When the reaction O-H* + MoO2Cl2 → O-MoO2Cl* + HCl at a full inhibitor layer of dichlorodimethylsilane (bound by SiMe2Cl2 + H* → SiC2H6Cl* + HCl; 2.8 per nm²), less one molecule per cell, on amorphous SiO2 with 4.1 OH per nm² (1.45 nm² cell, gas at 10 Pa) is calculated with transition-state theory on ωB97M-V//r2SCAN+rVV10 (remark: not checked against measurements; one patch of a glass that a learned potential made; the slab has a lower form; with estimated vibrations), the log10(net TOF / s⁻¹) at 250 °C, without competing reactions is -3.0, the log10(net TOF / s⁻¹) at 400 °C, without competing reactions is -2.5 and the log10(net TOF / s⁻¹) at 550 °C, without competing reactions is -2.1. When a freestanding 1.76 nm (111) film of rhodium (Rh) [Fm-3m] (8 atomic planes, ordered array of 8 N adatoms per nm² on the upper surface) is calculated with RPBE on rescaled r2SCAN geometries (remark: functionals differ widely on its moments), the Fermi-level DOS normalized per conductor atom is 1.55 states/(eV atom). We ran r2SCAN+rVV10 on SiBr4 adsorbed on hydroxylated α-Al2O3(0001), with 15.3 bridging OH per nm² (coverage 0.73 per nm², intact) and found that its E_def(surface) is 0.01 eV, its adsorbate deformation energy is 0.00 eV, its interaction term of the adsorption energy, with adsorbate and surface in their deformed geometries is -0.52 eV, its dispersion component of the adsorption energy from the nonlocal correlation functional is -0.34 eV, its zero-point vibrational energy difference upon adsorption is 0.01 eV and its largest harmonic wavenumber of the adsorbed species is 489 1/cm. We ran r2SCAN ΔSCF on a random atom in a-InGaZnO4 at a low density of 5.24 g/cm³ (defectless) (remark: not checked against measurements; a learned potential made the glass) and found that its chemical shift of the O 1s binding energy with respect to its average in the defect-free film, averaged over the 4 O atoms bound to 1 Ga and 2 Zn is -0.05 eV, its chemical shift of the O 1s binding energy with respect to its average in the defect-free film, averaged over the 3 O atoms bound to 2 In and 1 Ga is -0.07 eV, its chemical shift of the O 1s binding energy with respect to its average in the defect-free film, averaged over the 7 O atoms bound to 2 In and 2 Zn is -0.23 eV, its chemical shift of the O 1s binding energy with respect to its average in the defect-free film, averaged over the 6 O atoms bound to 1 In and 2 Ga is 0.29 eV, its mean O 1s binding energy of the 13 sites bound to 1 In, 1 Ga and 1 Zn minus that of all O atoms in the defect-free film is -0.14 eV and its mean O 1s binding energy of the 3 sites bound to 1 In, 1 Ga and 2 Zn minus that of all O atoms in the defect-free film is 0.19 eV. When interstitial H neighboring Si at the B position (H_{i}–Si_{B}) in cubic boron nitride (minimum-energy configuration at every charge state) is calculated with DFT-HSE06 (remark: the pair may not be bound; not checked against measurements), the relaxation volume ΔV_rel of the +2 charge state, Fermi energy at the valence band edge is 11.5 Å³, the relaxation volume of the defect with charge +2, electron chemical potential at the CBM is 12.6 Å³, the minimum dE_f/dε over defect orientations for biaxial tensile strain in the (001) plane, q = +2, E_F at the VBM is -474 meV/%, the biaxial strain coefficient of the defect formation energy ((001) plane, tensile positive), highest value over all orientations, charge state +2, Fermi energy at the valence-band edge is -424 meV/%, the strain derivative of the defect formation energy for uniaxial stress along [110] (tensile strain positive), charge state +2, E_F at the VBM, minimum over defect orientations is -311 meV/% and the formation energy change per unit tensile strain under [110] uniaxial stress, highest value over orientations, q = +2, E_F at the valence band maximum is -164 meV/%. We ran optB88-vdW//r2SCAN+rVV10 on RuO4 adsorbed on a full inhibitor layer of methanethiol (bound by MeSH → CH3S* + ½ H2; 6.1 per nm²) on bare Cu(111) surface (1.48 nm² supercell) (remark: not checked against measurements; the adsorbed precursor is ionized, so this holds only at about one per cell) and found that its E_ads of the molecule (negative = bound) is -0.94 eV. When the gas-phase reaction Hdmpd → CH3C(CH3)CHCCH2 + CH3 (Hdmpd: 2,4-dimethyl-1,3-pentadiene, dmpd: 2,4-dimethylpentadienyl) is calculated with r2SCAN-D4//PBE0-D3(BJ), the enthalpy change for the reaction at 298 K is 318.7 kJ/mol. When the formation of the RuFCl⁺/F⁻ ion pair in electron collisions with free RuF2Cl molecules is calculated with PBE0-D3(BJ)//ωB97X-D3(BJ) (remark: not checked against measurements), the thermochemical threshold at 0 K is 10.16 eV. When interstitial H neighboring a N-on-O antisite (H_{i}–N_{O}) in sinoite (disilicon dinitride oxide) (charge 0, atom: N with 1 H at 1.02 Å and 2 Si at 1.71 Å, part of the defect) is calculated with r2SCAN ΔSCF (remark: such values missed their lab check), the E_B(N 1s) − E_B(N 1s, perfect crystal) is 0.10 eV, the initial-state N 1s binding-energy shift with respect to the pristine crystal is -0.10 eV and the final-state contribution to the N 1s core-level shift relative to the perfect crystal is 0.20 eV. When the reaction Hf-N-H* + BCl3 → Hf-N-BCl2* + HCl (next cycle's ligand exchange; following N-H* + HfCl4 → N-HfCl3* + HCl and then N-HfCl3* + NH3 → N-HfCl2(NH2)* + HCl and then N-HfCl2(NH2)* + NH3 → N-HfCl(NH2)2* + HCl and then N-HfCl(NH2)2* + NH3 → N-Hf(NH2)3* + HCl; the grafted Hf is bonded to one N and two NH2 of the surface) on β-Si3N4(0001) surface with 6.0 NH2/nm² and 6.0 NH/nm² (1.50 nm² surface cell) is calculated with transition-state theory on RPBE//r2SCAN+rVV10 (remark: r2SCAN+rVV10 missed its lab check on barriers; the products lie above the transition state), the log10 k (s⁻¹) for barrier crossing starting from an intermediate, 100 °C is 5.0, the log10 k (s⁻¹) for barrier crossing starting from an intermediate, 200 °C is 6.9, the log10 k (s⁻¹) for barrier crossing starting from an intermediate, 300 °C is 8.2 and the log10 k (s⁻¹) for barrier crossing starting from an intermediate, 400 °C is 9.1. When a Si vacancy (V_{Si}) in 4H-silicon carbide (minimum-energy configuration at every charge state) is calculated with DFT-r2SCAN (remark: the spin is unsure; not checked against measurements), the minimum principal component of the elastic dipole tensor for q = 0 (positive = expansive) is 2.9 eV, the intermediate principal elastic dipole component, charge 0 (sign convention: positive = expansive) is 5.3 eV and the highest principal component of the elastic dipole tensor, P_max (charge state 0, positive for expansion of the host) is 6.1 eV. When the N_O defect in a-In-Ga-Zn-O with a cation ratio of In:Ga:Zn = 2:1:1 (E_F = E_C, μ = ½E(N2) and ½E(O2), site with original d(O–Ga) = 1.84 Å, d(O–Zn) = 1.86 Å, d(O–In) = 2.14 Å) is calculated with DFT-r2SCAN (remark: a learned potential made the glass; not checked against measurements, and a related check on crystals missed; one site in one model; includes a lasting rearrangement of the glass), the E_form, charge state +1 is 4.72 eV.